r2SCAN+rVV10//rev-vdW-DF2 predicts that the reaction Rh(acac)(cod)* → Rh(cyclo[CH2CH2CHCHCH2CHCHCH])(acac)* + H* on Rh(111) precovered with 5.7 NH per nm² (1.57 nm² cell, acac: acetylacetonate, cod: 1,5-cyclooctadiene) (remark: the same calculation in rev-vdW-DF2 missed its lab check on clean surfaces' barriers; the slab's lower magnetic state isn't used) has an Ea from the adsorbed reactant of 1.12 eV and an energy of the activated complex relative to the reactant in the gas phase of -0.46 eV.
r2SCAN on HSE06 geometries predicts that B on C's site next to a vacancy of C in 4H-SiC in P63mc (4H polytype, charge 0, spin 1/2, on the quasi-cubic site of C and the quasi-cubic site of C, about C1 symmetry, nucleus: Si with 3 C at 1.85 to 1.91 Å, with the most spin) has a N↑ − N↓ in the atom's Voronoi cell of 0.211 electrons.
harmonic transition-state theory on rev-vdW-DF2 predicts that the decomposition of adsorbed Mo(NH3)F2 to adsorbed MoF2 and NH3 over the Mo/N-terminated (001) surface of β-Mo2N (remark: this method missed its lab check on barriers; the program warned about an electronic state) has a log10 of the site-normalized backward rate constant in s⁻¹ at unit coverages, 300 °C of 6.6.
transition-state theory on r2SCAN+rVV10 gives the reaction GeH3Cl(g) → GeH3* + Cl* (dissociative adsorption) at the two atoms of one dimer (bare Si and bare Si) on otherwise Cl-covered Si(001)-2×1 (2.36 nm² cell) (remark: this method missed its lab check on barriers) a log10 of the barrier-crossing rate in s⁻¹ per vacant site from the gas phase at 1000 °C and 1 Torr of 4.5, a log10(k/s⁻¹) from the adsorbed state at 400 °C of 11.5, a log10(k/s⁻¹) from the adsorbed state at 600 °C of 11.8, a log10(k/s⁻¹) from the adsorbed state at 800 °C of 12.0 and a log10(k/s⁻¹) from the adsorbed state at 1000 °C of 12.1.
PBEsol on HSE06 geometries gives O on N's site next to interstitial H in Si2N2O in Cmc21 (charge -1, spin 1/2, about C1 symmetry, nucleus: N with 3 Si at 1.72 to 1.81 Å, 3.58 Å from the atom with the most spin) (remark: this charge is never the stable one) a ¹⁴N isotropic hyperfine coupling constant of 14.9 MHz, a ¹⁴N anisotropic hyperfine constant b (A∥ = a + 2b) of 0.69 MHz, a quadrupolar coupling constant CQ for nitrogen-14 of -2.28 MHz and a N↑ − N↓ in the atom's Voronoi cell of 0.029 electrons.
r2SCAN on r2SCAN+rVV10 geometries predicts that one Ar atom in phosphosilicate glass with one P to eight Si (modelled as Si32P4O74) (at one cell's bottleneck, in a ring of 7 Si, 2 P and 9 O atoms, centred 1.83 Å from the nearest atom of the undisturbed glass, closest contact Ar to O 2.58 Å) (remark: not checked against measurements; the glass is a bond-switching model) has an activation energy for permeation, from the gas phase to the top of the easiest path through the glass of 1.58 eV and a bottleneck energy of the easiest diffusion path through the glass, relative to the most stable site of 1.62 eV.
HSE06 gives F on O's site next to a vacancy of Zn in wurtzite ZnO in P63mc (charge +1, spin 1, about Cs symmetry, nucleus: O with 4 Zn at 1.95 to 1.98 Å, 3.02 Å from the atom with the most spin, mean of 2 alike) a smallest-magnitude principal value of the ¹⁷O hyperfine tensor of 1.04 MHz, an oxygen-17 hyperfine interaction tensor eigenvalue with the middle absolute value of 1.10 MHz, a ¹⁷O A-tensor eigenvalue of largest magnitude of -7.79 MHz and a core-polarization contribution to the ¹⁷O isotropic hyperfine coupling constant of 2.46 MHz.
r2SCAN+rVV10//rev-vdW-DF2 predicts that Al(CH3)Br* → AlBr* + CH3* on Al/Sc-terminated Al3Sc(111) (remark: this method puts whole depositions too far uphill) has a ΔrE for separately adsorbed species of 0.28 eV.
r2SCAN predicts that slip by 1/2[1-10] on the (111) plane in NiSi2 in Fm-3m, no. 225 (between atomic planes 0.78 Å apart, between its closer planes) has a length of the slip vector, b of 3.809 Å.
r2SCAN+rVV10//rev-vdW-DF2 gives the reaction SiH4* → SiH3* + H* on Si-terminated tetragonal MoSi2(112) precovered with 4.0 N(CH3)2 per nm² (1.24 nm² cell) (remark: the same calculation in rev-vdW-DF2 missed its lab check on clean surfaces' barriers; the saddle has no imaginary mode on a rigid slab) an Ea from the adsorbed reactant of 0.85 eV, an energy of the activated complex relative to the reactant in the gas phase of 0.60 eV and a transition-state destabilization relative to the clean surface, both energies referenced to the gas (positive = less stable) of 0.44 eV.
PBE0-D3(BJ)//ωB97X-D3(BJ) gives the EI fragmentation VO2(OH) + e⁻ → [OH]⁺ + VO2 + 2e⁻ (gas phase) (remark: not checked against measurements) a 0 K thermochemical limit for the reaction of 17.40 eV.
rev-vdW-DF2 predicts that an ordered monolayer of the phosphonic acid C6H7O3P (R-PO(OH)2 → RPO3H* + ½ H2, R = phenyl) on bare Ru(0001) (4.54 molecules per nm², 2 per cell) (remark: this kind of calculation missed its lab check; such tilts were far too large) has an average angle between the molecular tails and the surface normal of 4.5 degrees.
HSE06 ΔSCF on r2SCAN+rVV10 geometries gives an N atom (bonded to 2 H and N, and to Hf of the surface; donating an H bond to O) of intact adsorbed N2H4 on bare, unpassivated (-111) surface of the monoclinic polymorph of HfO2 (coverage 0.76 per nm²) (remark: its lab check passed, but had no case like this) a N 1s BE (vs. E_vac of the adsorbate-free surface, one-point calibration to experiment) of 406.62 eV.
r2SCAN+rVV10 predicts that the reaction Ta-O + NH3 → Ta-NH2 + H-O of one molecule with one Ta-O bond in non-crystalline Ta2O5 (at one 2.04 Å bond picked for a low transition state, with the attacked Ta bonded to 6 O, and the leaving O to 2 Ta at an angle of 159° to the bond, in the product) (remark: a learned potential made the glass; other bonds change too; the attacked bond doesn't fully break) has a q_Bader(attacked Ta) of 2.95 e, a Bader charge on the leaving O atom of -1.27 e, a QTAIM charge of the molecule's N atom of -1.40 e and a Bader effective charge of the H atom that undergoes transfer of 0.65 e.
RPBE on rescaled rev-vdW-DF2 geometries predicts that substitutional Pt on one Al site 4.0 Å below the Al-terminated Al3Ti(110) surface (Pt relaxes off the site) (remark: the same calculation in rev-vdW-DF2 missed its lab check on pure metals) has an energy to replace one aluminum atom with platinum using the elemental solids as reservoirs of -0.13 eV.
HSE06 on r2SCAN geometries predicts that an In atom (bonded to 6 O; 3.52 Å from the defect) at an O vacancy holding two H (charge 0; as two H on metals; the missing O was bonded to 2 In, 1 Ga and 1 Zn; nearest metals In at 2.1 Å, Zn at 2.2 Å, Ga at 2.3 Å, In at 2.6 Å and Zn at 3.0 Å) in amorphous InGaZnO4 (a-InGaZnO4) (remark: such values missed their lab check, which had only other elements; a learned potential made the glass) has a ¹¹⁵In quadrupole coupling C_Q (eQV_zz/h) of -247 MHz.
r2SCAN+rVV10 predicts that wurtzite GaN with B on 4.17% of the cation sites ((0001) film at 0% biaxial strain, one quasi-random Ga46B2N48 cell) (remark: not checked against measurements) has an open-circuit LA velocity along c, vL^D of 8.29 km s⁻¹.
r2SCAN+rVV10//rev-vdW-DF2 predicts that the reaction Ti(CH3)2Cp2* → Ti(CH3)Cp2* + CH3* on Si-terminated C49-TiSi2(021) (axes a < c < b) (remark: the same calculation in rev-vdW-DF2 missed its lab check; only an estimate, as no saddle converged) has an Ea from the adsorbed reactant of 0.33 eV and an energy of the activated complex relative to the reactant in the gas phase of -1.08 eV.
ωB97X-D3(BJ) predicts that gaseous SiCl2Br2⁻ (doublet, anion of: dibromodichlorosilane) has a zero-point energy EZP of 0.132 eV, a min. harmonic vib. freq. of 74 cm^-1 and a highest harmonic frequency ω_max of 503 cm^-1.
LC-ωPBE-D3(BJ)/SMD//B3LYP-D4 with no outer waters and a literature proton hydration energy gives the acid dissociation [Ge(C2O4)(OH)3(H2O)]⁻ ⇌ [Ge(C2O4)(OH)4]²⁻ + H⁺ in aqueous solution (ligand, in any protonation state: oxalate) (remark: the same calculation in ωB97M-V/SMD missed its lab check; the method's mean absolute error on like measurements is 4.1 log units) a pKa value at 25 °C of 8.1.
detailed balance with unit sticking on optB88-vdW//rev-vdW-DF2 gives an adsorbed F atom on γ-TiAl(110) with Al termination (remark: the same calculation in rev-vdW-DF2 missed its lab check on binding energies) a log₁₀ of the desorption rate coefficient in s⁻¹ at 200 °C of -42.1, a log₁₀ of the desorption rate coefficient in s⁻¹ at 300 °C of -32.2 and a log₁₀ of the desorption rate coefficient in s⁻¹ at 400 °C of -25.3.
rev-vdW-DF2//r2SCAN+rVV10 predicts that the reaction Ru(EtCp)2 → C14H17Ru* + H* (by C-H scission; Ru(EtCp)2 = bis(ethylcyclopentadienyl)ruthenium) on bare WC(0001), ending in W (0.88 nm² cell) (remark: r2SCAN+rVV10 missed its lab check on barriers; crowded by its periodic images) has an ETS relative to the separated reactants of -2.47 eV.
HSE06 predicts that wurtzite AlN alloyed with B at 16.7% of the cation sites (stress-free, one quasi-random Al40B8N48 cell) has an open-circuit LA velocity along c, vL^D of 11.30 km s⁻¹.
rev-vdW-DF2 predicts that the loss of one Cl atom from adsorbed SiHCl3 to the Ni(111) surface, leaving SiHCl2* and Cl* (remark: it probably has a faster way to split; the saddle is mainly another motion than the bond's breaking) has a silicon-chlorine distance in the activated complex (bond being broken) of 2.10 Å, an imaginary frequency of the transition state (magnitude, rigid slab) of 138 cm^-1, a transition-state net Bader charge of the adsorbate of -0.09 e and an E_ZPE(TS) − E_ZPE(IS) of -0.02 eV.
r2SCAN predicts that a threefold-coordinated C atom (Si_3≡C•) near the interface of SiO2 on polar 4H-SiC faces (0.8 Å into the 4H-SiC from interface 2, the C face, (000-1), of 4H-SiC against SiO2, total charge 0, reaction: C• + HF → C-F + H) (remark: one path at one site in one model; not checked against measurements) has a forward activation energy of 2.51 eV, a barrier height for the reverse reaction of 0.91 eV and a reaction energy ΔEr (EFS − EIS) of 1.59 eV.
r2SCAN+rVV10 predicts that BuSH adsorbed on hydroxylated monoclinic ZrO2(-111), with 4.5 bridging OH per nm² (coverage 0.75 per nm², intact) (remark: at best metastable, as a reacted form is lower in r2SCAN+rVV10; a bond of the surface opens) has a d_min(S_ads-Zr_surf) of 2.83 Å, a shortest hydrogen bond donated by the adsorbate's S-H group, H···O distance of 1.67 Å, a largest change in S-H bond length on adsorption of 0.061 Å and a largest change in S-C bond length on adsorption of 0.012 Å.
PBEsol gives epitaxial Re strained to the in-plane lattice of Ta(110) (remark: the same calculation in r2SCAN+rVV10 missed its lab check on wetting) a formation energy per atom of monolayer 1 relative to the unstrained bulk metal (negative = wetting) of 0.15 eV, an incremental formation energy per atom of layer 2 vs. unstrained bulk metal of 0.63 eV, an incremental formation energy per atom of layer 3 vs. unstrained bulk metal of 0.16 eV, a difference in surface energy between the 1 ML-covered and clean substrate, film atoms referenced to the bulk metal of 0.32 J m-2, an Eb(1 ML) = (E_slab + N E_atom − EML/slab)/N of 8.64 eV and an energy of the substrate-capped first monolayer relative to the uncapped overlayer, per film atom of -0.42 eV.
rev-vdW-DF2 predicts that a 5-atom Ni nanocluster on the hydroxylated α-Al2O3(0001) surface carrying 15.3 bridging OH per nm² (lowest form found, unreacted with the surface) (remark: the same calculation in r2SCAN+rVV10 missed its lab check; may include a change of the surface itself; a much lower form may have been missed; a cluster changed between flat and heaped in this method; the flat form isn't level) has an average adatom–adatom binding energy per atom of the cluster, isolated-adatom reference (positive = attractive) of 1.46 eV, an energy to remove one atom from the cluster as an isolated adatom of 1.87 eV, a per-atom energy with the bulk metal as zero of 2.10 eV and an energy cost of dividing into two surface-bound clusters with 3 and 2 atoms of 2.48 eV.
harmonic transition-state theory on r2SCAN+rVV10//rev-vdW-DF2 predicts that the reaction SiI2OC(CH3)(CHC(CH3)(O))* → acac* + SiI2* on Co/Si-terminated CoSi(100) (acac: acetylacetonate) (remark: the same calculation in rev-vdW-DF2 missed its lab check on barriers; an adsorbate has partly split; the barrier may be too low, as DFT didn't follow the whole path; the slab's lower magnetic state isn't used) has a decadic logarithm of the forward rate coefficient in s⁻¹ at 200 °C of 5.1, a decadic logarithm of the forward rate coefficient in s⁻¹ at 300 °C of 6.3 and a decadic logarithm of the forward rate coefficient in s⁻¹ at 400 °C of 7.2.
r2SCAN+rVV10 predicts that ZrO2 in the tetragonal P42/nmc structure with Sr replacing 6.25% of the cations, charge-balanced by vacancies on 3.12% of the O sites (clamped to the polar phase's (001) plane at -2% biaxial strain, in its own lowest orientation, one quasi-random Zr30Sr2O62 cell) (remark: this method missed its lab check) has an average low-frequency dielectric constant at constant strain of 38.7, a static εzz at fixed strain, z along the film normal and the fourfold axis normal to z of 52.1, a smallest eigenvalue of the static εr tensor at zero strain change of 22.6, an intermediate principal static dielectric constant (strain-clamped) of 35.8 and a highest principal static relative permittivity at constant strain of 57.6.
scalar-relativistic PBE0 predicts that the isolated neutral Al–Cl diatomic system (lowest electronic state found, relative to the separate atoms) (remark: not checked against measurements) has an interaction energy ΔE_int at 0.9 Å of 91.10 eV, an interaction energy ΔE_int at 1 Å of 62.50 eV, an interaction energy ΔE_int at 1.1 Å of 41.74 eV, an interaction energy ΔE_int at 1.2 Å of 26.34 eV, an interaction energy ΔE_int at 1.3 Å of 15.34 eV and an interaction energy ΔE_int at 1.4 Å of 7.782 eV.
ωB97M-V/SMD//B3LYP-D4 with no outer waters predicts that the aqueous equilibrium [Ga(H2O)6]³⁺ + CH5N ⇌ [Ga(CH5N)(H2O)5]³⁺ + H2O (ligand, in any protonation state: methylamine) (remark: this method missed its lab check; the method's mean absolute error on like measurements is 8.1 log units) has a log₁₀ K_bind (25 °C) of 6.7 and a ΔG°_rxn(25 °C) of -38.4 kJ mol⁻¹.